First-principles data

Within RPBE on r2SCAN geometries, vacancy-mediated migration of bismuth in AlNi (Pm-3m, cubic) (substituting for Al, as a complex with a vacant Al site) (remark: not checked against measurements; in the lowest pair an atom of Ni has filled the Al vacancy and left its own site empty) is found to have a solute–vacancy binding enthalpy at 0 K (positive when the pair is bound) of 0.91 eV. Vacancy-mediated migration of platinum in MoC (P-6m2, hexagonal) (substituting for Mo, as a complex with a vacant Mo site) was studied in optB86b-vdW on r2SCAN geometries (remark: not checked against measurements), where its solute–vacancy binding enthalpy at 0 K (positive when the pair is bound) equals 0.76 eV. Within optB86b-vdW on r2SCAN geometries, vacancy-mediated migration of indium in ZrB2 (P6/mmm, hexagonal) (substituting for Zr, as a complex with a vacant Zr site) (remark: not checked against measurements; may not be converged with the cell's size) is found to have a solute–vacancy binding enthalpy at 0 K (positive when the pair is bound) of 0.15 eV. Vacancy-mediated migration of lithium in TiC (Fm-3m, cubic) (substituting for Ti, as a complex with a vacant Ti site) was studied in optB86b-vdW on r2SCAN geometries (remark: not checked against measurements), where its solute–vacancy binding enthalpy at 0 K (positive when the pair is bound) equals 1.89 eV. Within RPBE on r2SCAN geometries, vacancy-mediated migration of molybdenum in RuSi (Pm-3m, cubic) (substituting for Ru, as a complex with a vacant Ru site) (remark: not checked against measurements; may not be converged with the cell's size) is found to have a solute–vacancy binding enthalpy at 0 K (positive when the pair is bound) of -0.14 eV. Within PBEsol on r2SCAN geometries, vacancy-mediated migration of chromium in Ti3SiC2 (P63/mmc, hexagonal) (substituting for Si, as a complex with a vacant Si site) (remark: not checked against measurements) is found to have a solute–vacancy binding enthalpy at 0 K (positive when the pair is bound) of 0.02 eV. Within RPBE on r2SCAN geometries, vacancy-mediated migration of gold in RhSi (Pnma, orthorhombic) (Rh sublattice, paired with V_Rh, lattice parameters b < a < c) (remark: not checked against measurements) is found to have a solute–vacancy binding enthalpy at 0 K (positive when the pair is bound) of 0.33 eV. Vacancy-mediated migration of chromium in Al2Au (Fm-3m, cubic) (substituting for Al, as a complex with a vacant Al site) was studied in RPBE on r2SCAN geometries (remark: not checked against measurements), where its solute–vacancy binding enthalpy at 0 K (positive when the pair is bound) equals 0.10 eV. Within PBEsol on r2SCAN geometries, vacancy-mediated migration of silicon in ZrC (Fm-3m, cubic) (substituting for Zr, as a complex with a vacant Zr site) (remark: not checked against measurements) is found to have a solute–vacancy binding enthalpy at 0 K (positive when the pair is bound) of 2.72 eV. Within PBEsol on r2SCAN geometries, vacancy-mediated migration of ruthenium in NiSi2 (Fm-3m, cubic) (substituting for Ni, as a complex with a vacant Ni site) (remark: not checked against measurements) is found to have a solute–vacancy binding enthalpy at 0 K (positive when the pair is bound) of 0.02 eV. Vacancy-mediated migration of molybdenum in NbB2 (P6/mmm, hexagonal) (substituting for Nb, as a complex with a vacant Nb site) was studied in RPBE on r2SCAN geometries (remark: not checked against measurements), where its solute–vacancy binding enthalpy at 0 K (positive when the pair is bound) equals 0.06 eV. Vacancy-mediated migration of silver in Al3Ru2 (I4/mmm, tetragonal) (substituting for Al, as a complex with a vacant Al site) was studied in optB86b-vdW on r2SCAN geometries (remark: not checked against measurements), where its solute–vacancy binding enthalpy at 0 K (positive when the pair is bound) equals 0.18 eV. Vacancy-mediated migration of gallium in TiRu (Pm-3m, cubic) (substituting for Ti, as a complex with a vacant Ti site) was studied in RPBE on r2SCAN geometries (remark: not checked against measurements), where its solute–vacancy binding enthalpy at 0 K (positive when the pair is bound) equals -0.15 eV. Within DFT (r2SCAN), vacancy-mediated migration of gold in TiSi2 (Cmcm, orthorhombic) (substituting for Si, with an Si vacancy partner, cell setting a < c < b) (remark: not checked against measurements) is found to have a solute–vacancy binding enthalpy at 0 K (positive when the pair is bound) of -0.19 eV. Within RPBE on r2SCAN geometries, vacancy-mediated migration of yttrium in TaB2 (P6/mmm, hexagonal) (substituting for Ta, as a complex with a vacant Ta site) (remark: not checked against measurements) is found to have a solute–vacancy binding enthalpy at 0 K (positive when the pair is bound) of 0.00 eV. Within DFT (r2SCAN), Zn migration by the vacancy mechanism in ZrSi2 (Cmcm) (on Si's site, paired with a vacancy of Si, axes c < a < b) (remark: not checked against measurements) is found to have a solute–vacancy binding enthalpy at 0 K (positive when the pair is bound) of -0.19 eV.